{"formula": "the aqueous cleavage of the Ge-Si bond of GeH2(SiH3)-SiH3 (a cluster model of SiGe) by F⁻ with NH4⁺", "case": "3 further explicit waters, etchant at 1 mol/L, its parts already together, direct path with no adduct", "xc": "ωB97M-V/SMD//B3LYP-D4", "remark": "this method missed its lab check", "G(reactant complex) − G(separated reactants) at 25 °C [kJ mol⁻¹]": 30.5, "Gibbs energy of the first transition state relative to the separated reactants (Ge-F forms, Ge-O forms and Ge-Si breaks, 25 °C) [kJ/mol]": 168.3, "Gibbs energy with respect to the infinitely separated reactants of the intermediate with the bond cleaved and a new group attached to the centre at 25 °C [kJ mol⁻¹]": 166.2, "relative free energy of the second transition structure (H transfer) at 25 °C, with the sum of the isolated reactants set to zero [kJ mol⁻¹]": 168.8, "Gibbs energy ΔG of the post-reactive complex relative to the reactants at infinite separation (25 °C) [kJ mol⁻¹]": 54.0}